{"formula": "dehydrated a-SiO₂ (strained, exposed Si sites, 1.4 free OH nm⁻²)", "case": "surface O atom (bonded to 2 Si, and to Ta of the adsorbate; 0.3 Å below the adsorbate-free surface's top heavy atom) beside intact adsorbed Ta(NMe2)5, coverage 0.69 × 10¹⁴ cm⁻²", "xc": "r2SCAN+rVV10", "remark": "one small patch, and a learned potential made the glass; the surface is metastable, as it has a lower form; at best metastable, as a reacted form is lower", "shortest bond length O-Si [Å]": 1.66, "longest bond length O-Si [Å]": 1.97, "bond length O-Ta (to the adsorbate) [Å]": 2.18}